Simulation summary

Calculations on Y2Ni3Si2 [C2/m, no. 12] with DFT (r2SCAN) yield a second-order elastic constant C11 of 202 GPa, a second-order elastic constant C12 of 90.4 GPa, a second-order elastic constant C13 of 41.6 GPa, a second-order elastic constant C22 of 189 GPa, a second-order elastic constant C23 of 94.3 GPa and a second-order elastic constant C33 of 228 GPa.

Calculations on Fe(N2H5)2(SO4)2 (ferrous hydrazinium sulfate) [P-1, no. 2] with r²SCAN+U+rVV10 yield a second-order elastic constant C24 of -5.1 GPa, a second-order elastic constant C25 of 2.5 GPa, a second-order elastic constant C26 of 4.5 GPa, a second-order elastic constant C34 of -6.0 GPa, a second-order elastic constant C35 of 1.0 GPa and a second-order elastic constant C36 of -4.1 GPa.

With DFT (r2SCAN), we obtain for AuTa2S4 [Imm2, no. 44] a second-order elastic constant C44 of 6.5 GPa, a second-order elastic constant C55 of 58.1 GPa and a second-order elastic constant C66 of 10.4 GPa.

With DFT (r2SCAN), we obtain for Al4SiO8 [C2/m] a second-order elastic constant C44 of 120 GPa, a second-order elastic constant C55 of 107 GPa, a second-order elastic constant C66 of 135 GPa, a second-order elastic constant C15 of -30.5 GPa, a second-order elastic constant C25 of -8.5 GPa and a second-order elastic constant C35 of -22.3 GPa.

With DFT (r2SCAN), we obtain for Ba2LaIrO6 [Fm-3m] a second-order elastic constant C11 of 272 GPa, a second-order elastic constant C12 of 71.0 GPa and a second-order elastic constant C44 of 29.1 GPa.

Calculations on LaZnGa [P63/mmc] with DFT (r2SCAN) yield a second-order elastic constant C11 of 146 GPa, a second-order elastic constant C12 of 33.1 GPa, a second-order elastic constant C13 of 44.2 GPa, a second-order elastic constant C33 of 77.7 GPa and a second-order elastic constant C44 of 52.6 GPa.

Calculations on Sc5In2Sb [I4/mcm, no. 140] with DFT (r2SCAN) yield a second-order elastic constant C11 of 134 GPa, a second-order elastic constant C12 of 30.6 GPa, a second-order elastic constant C13 of 61.0 GPa, a second-order elastic constant C33 of 71.3 GPa, a second-order elastic constant C44 of 57.0 GPa and a second-order elastic constant C66 of 47.2 GPa.

With DFT (r2SCAN), we obtain for Nd5Cu5O13 [P2/m, no. 10] a second-order elastic constant C44 of 76.1 GPa, a second-order elastic constant C55 of 61.0 GPa, a second-order elastic constant C66 of 76.1 GPa, a second-order elastic constant C15 of -15.2 GPa, a second-order elastic constant C25 of 0.2 GPa and a second-order elastic constant C35 of 15.9 GPa.

With DFT (r2SCAN), we obtain for LuNbO4 (lutetium orthoniobate) [P2/c, no. 13] a second-order elastic constant C11 of 349 GPa, a second-order elastic constant C12 of 97.8 GPa, a second-order elastic constant C13 of 128 GPa, a second-order elastic constant C22 of 207 GPa, a second-order elastic constant C23 of 116 GPa and a second-order elastic constant C33 of 315 GPa.

With DFT (r2SCAN), we obtain for MnPd6Cu [Fm-3m] a second-order elastic constant C11 of 206 GPa, a second-order elastic constant C12 of 151 GPa and a second-order elastic constant C44 of 75.3 GPa.

Calculations on C6H4Cl2 [P21/c, no. 14] with r²SCAN+rVV10 yield a second-order elastic constant C46 of 1.6 GPa.

Calculations on LaWO4F [C2/m, no. 12] with DFT (r2SCAN) yield a second-order elastic constant C46 of -0.2 GPa.

Calculations on HoMoB4 [Pbam, no. 55] with DFT (r2SCAN) yield a second-order elastic constant C11 of 499 GPa, a second-order elastic constant C12 of 89.1 GPa, a second-order elastic constant C13 of 103 GPa, a second-order elastic constant C22 of 494 GPa, a second-order elastic constant C23 of 112 GPa and a second-order elastic constant C33 of 430 GPa.

With r²SCAN+rVV10, we obtain for Ca8Bi5P [I-4, no. 82] a second-order elastic constant C16 of -5.3 GPa.

With DFT (r2SCAN), we obtain for La3ZnAlS7 [P63, no. 173] a second-order elastic constant C11 of 111 GPa, a second-order elastic constant C12 of 34.7 GPa, a second-order elastic constant C13 of 47.6 GPa, a second-order elastic constant C33 of 63.8 GPa and a second-order elastic constant C44 of 32.7 GPa.

Calculations on HfTa2Se4S2 [Pm, no. 6] with r²SCAN+rVV10 yield a second-order elastic constant C44 of 8.0 GPa, a second-order elastic constant C55 of 7.9 GPa, a second-order elastic constant C66 of 55.6 GPa, a second-order elastic constant C15 of -0.6 GPa, a second-order elastic constant C25 of 0.6 GPa and a second-order elastic constant C35 of -0.1 GPa.

With DFT (r2SCAN), we obtain for CaCuF6 [P-1, no. 2] a second-order elastic constant C11 of 88.2 GPa, a second-order elastic constant C12 of 25.8 GPa, a second-order elastic constant C13 of 31.8 GPa, a second-order elastic constant C22 of 70.9 GPa, a second-order elastic constant C23 of 42.6 GPa and a second-order elastic constant C33 of 81.3 GPa.

With DFT (r2SCAN), we obtain for Sr5Ga4 [C2/m, no. 12] a second-order elastic constant C11 of 29.9 GPa, a second-order elastic constant C12 of 26.6 GPa, a second-order elastic constant C13 of 17.0 GPa, a second-order elastic constant C22 of 57.2 GPa, a second-order elastic constant C23 of 17.1 GPa and a second-order elastic constant C33 of 48.0 GPa.

With r²SCAN+U+rVV10, we obtain for KTiCl3 [P1, no. 1] a second-order elastic constant C24 of 0.6 GPa, a second-order elastic constant C25 of -0.2 GPa, a second-order elastic constant C26 of 0.0 GPa, a second-order elastic constant C34 of -1.0 GPa, a second-order elastic constant C35 of 0.1 GPa and a second-order elastic constant C36 of 0.0 GPa.

With r²SCAN+rVV10, we obtain for Mn2Se3S [Pm, no. 6] a second-order elastic constant C46 of -6.0 GPa.

Calculations on PbHfO3 (lead hafnium oxide) [Pbam, no. 55] with DFT (r2SCAN) yield a second-order elastic constant C44 of 77.9 GPa, a second-order elastic constant C55 of 69.9 GPa and a second-order elastic constant C66 of 85.6 GPa.

With r²SCAN+U, we obtain for MgV2O4 [P1] a second-order elastic constant C24 of -18.3 GPa, a second-order elastic constant C25 of 0.0 GPa, a second-order elastic constant C26 of 5.9 GPa, a second-order elastic constant C34 of -2.0 GPa, a second-order elastic constant C35 of -1.3 GPa and a second-order elastic constant C36 of -3.4 GPa.

Calculations on Pd5CuAg2 [I4/mmm] with DFT (r2SCAN) (remark: elastically unstable) yield a second-order elastic constant C11 of 146 GPa, a second-order elastic constant C12 of 163 GPa, a second-order elastic constant C13 of 146 GPa, a second-order elastic constant C33 of 181 GPa, a second-order elastic constant C44 of 77.5 GPa and a second-order elastic constant C66 of 107 GPa.

With DFT (r2SCAN), we obtain for Ba3TeO6 (barium orthotellurate) [R-3, no. 148] a second-order elastic constant C11 of 122 GPa, a second-order elastic constant C12 of 63.6 GPa, a second-order elastic constant C13 of 67.5 GPa, a second-order elastic constant C33 of 107 GPa, a second-order elastic constant C44 of 17.1 GPa and a second-order elastic constant C14 of -0.8 GPa.

Calculations on C4H5N3I2 [P-1, no. 2] with r²SCAN+rVV10 yield a second-order elastic constant C24 of -0.1 GPa, a second-order elastic constant C25 of 0.6 GPa, a second-order elastic constant C26 of 7.1 GPa, a second-order elastic constant C34 of -1.3 GPa, a second-order elastic constant C35 of -0.8 GPa and a second-order elastic constant C36 of 0.5 GPa.

Calculations on La3Rh2Ge4 [C2/m, no. 12] with DFT (r2SCAN) yield a second-order elastic constant C44 of 26.3 GPa, a second-order elastic constant C55 of 50.7 GPa, a second-order elastic constant C66 of 34.8 GPa, a second-order elastic constant C15 of -16.9 GPa, a second-order elastic constant C25 of -15.3 GPa and a second-order elastic constant C35 of -19.1 GPa.

With DFT (r2SCAN), we obtain for Y2Rh4PtB4 [Fmmm, no. 69] a second-order elastic constant C44 of 64.5 GPa, a second-order elastic constant C55 of 93.4 GPa and a second-order elastic constant C66 of 69.1 GPa.

Calculations on Ti20Si12C [P2/m] with DFT (r2SCAN) yield a second-order elastic constant C11 of 285 GPa, a second-order elastic constant C12 of 62.8 GPa, a second-order elastic constant C13 of 63.9 GPa, a second-order elastic constant C22 of 320 GPa, a second-order elastic constant C23 of 109 GPa and a second-order elastic constant C33 of 322 GPa.

Calculations on Ca2InBiAs [P21/m, no. 11] with r²SCAN+rVV10 yield a second-order elastic constant C44 of 27.6 GPa, a second-order elastic constant C55 of 23.8 GPa, a second-order elastic constant C66 of 27.8 GPa, a second-order elastic constant C15 of -2.2 GPa, a second-order elastic constant C25 of 4.2 GPa and a second-order elastic constant C35 of -3.9 GPa.

Calculations on Hf4CP2N [P-3m1, no. 164] with DFT (r2SCAN) yield a second-order elastic constant C11 of 337 GPa, a second-order elastic constant C12 of 99.8 GPa, a second-order elastic constant C13 of 128 GPa, a second-order elastic constant C33 of 392 GPa, a second-order elastic constant C44 of 171 GPa and a second-order elastic constant C14 of -0.3 GPa.

With DFT (r2SCAN), we obtain for NiGaGe [F-43m] a second-order elastic constant C11 of 170 GPa, a second-order elastic constant C12 of 95.8 GPa and a second-order elastic constant C44 of 52.4 GPa.

Calculations on BiSe2 (bismuth diselenide) [C2/m, no. 12] with r²SCAN+rVV10 yield a second-order elastic constant C44 of 6.1 GPa, a second-order elastic constant C55 of 13.1 GPa, a second-order elastic constant C66 of 25.8 GPa, a second-order elastic constant C15 of -5.6 GPa, a second-order elastic constant C25 of -3.0 GPa and a second-order elastic constant C35 of -12.7 GPa.